First-principles data

Compound & Symmetry & System & Functional & Remark & Result \\
\hline
Mo10B4AsP & I422, tetragonal & - & DFT (PBEsol) & - & polycrystalline longitudinal elastic wave velocity vl 6.984 km/s; transverse wave speed cT in a polycrystalline solid 3.636 km/s; Debye temperature ΘD from the average sound velocity 523.5 K \\
PdFe3CuNi2 & P1, triclinic & - & MACE-MPA-0 (machine-learned potential) & - & formation enthalpy 0.0 eV atom⁻¹ \\
HfIrCuAl & F-43m, cubic & (110) facet, film thickness 6.6 Å & DFT (PBEsol) & - & E_vac − EF 4.2 eV \\
Cu2ZnSnS4 & I-42m & Pd substituting for Zn, 1 in 4 & r2SCAN meta-GGA & - & substitution energy E_sub 1.9 eV \\
Hg2Mg4SSe5 & Cm, monoclinic & - & HSE06 hybrid DFT & - & formation enthalpy -1.0 eV atom⁻¹ \\
La2Ni3 & Cmce, orthorhombic & (110) facet, film thickness 6.6 Å & vdW-DF & doubtful: it includes the strain energy of another functional's geometry & γ_surf 1.3 J/m2 \\
ordered CrTeBr0.5I0.5 & - & lead substituting for chromium (next to 2 Br and 4 Te) in a sheet, 1 out of 12 & optPBE-vdW & - & density of states within about 0.4 eV of the Fermi energy 0.311 states/eV per atom; spin polarization near the Fermi level 64.06 %; total spin moment ms of the cell 32.38 μ_B; maximum site-projected spin moment 2.985 μ_B \\
Sr6Pt2Au & P-31m & (11-20) surface, 3.7 Å film & SOGGA & - & density of states within about 0.2 eV of the Fermi energy 0.657 states/eV per atom \\
Ti5Cr & Cmmm & - & SG4 & - & calculated bandgap energy 0.0 eV \\
Ag5Al2 & R-3m, rhombohedral & (10-11) facet, film thickness 10.0 Å & vdW-DF-C09 & doubtful: it includes the strain energy of another functional's geometry & γ_surf 1.4 J/m2 \\
ordered LiIn2BiSe0.5S1.5 & C2, monoclinic & - & PET-OMAD-S (machine-learned potential) & - & transverse wave speed cT in a polycrystalline solid 1.470 km/s; Debye temperature ΘD from the average sound velocity 163.1 K \\
rutile vanadium(IV) oxide & P4_2/mnm, tetragonal & iridium substituting for vanadium, 1 out of 8 & r2SCAN meta-GGA & - & a 4.569 Å; c lattice constant 2.840 Å; mean distance between the dopant and its 6 nearest neighbours 2.006 Å; lattice volume change on a per-atom basis 1.622 % \\
quartz-type germanium oxide & - & (10-11) facet, film thickness 13.8 Å & DFT (PBEsol) & - & electron affinity χ 7.1 eV \\
zinc orthosilicate-II & - & scandium substituting for zinc, 1 out of 8 & r2SCAN meta-GGA & - & c lattice constant 6.497 Å; mean distance between the dopant and its 4 nearest neighbours 2.038 Å; lattice volume change on a per-atom basis 2.021 % \\
RuIrCo3 & Imm2, orthorhombic & - & vdW-DF-cx & - & total magnetic moment per atom 0.3 μB/atom \\
CaAgF3 & R3c, rhombohedral & - & EV93 & - & calculated bandgap energy 3.0 eV \\